Computed values

r2SCAN+rVV10 run on stannite Cu2ZnGeSe4 (I-42m), Pt substituting for Cu, 1 in 8 finished: energy of substitution = 1.45 eV
HSEsol run on TiWP2 (P-3m1), (11-20) surface, 11.2 Å film finished: calculated electronic band gap = 0.00 eV
DFT (LDA) run on WMo3S4Se4 (P-6m2), neutral Se-on-Mo antisite (next to 6 S), 36-atom cell (remark: doubtful) finished: cell spin magnetic moment = 0.004 μB, maximum site-projected spin moment = 0.001 μB
DFT-HSE06 run on Al6NAsSb4 (C2), Te substituting for Sb (site 1 of 4), 4.17% Te finished: calculated width of the largest electronic gap close to E_F = 0.292 eV, calculated energy gap between occupied and unoccupied states = 0.000 eV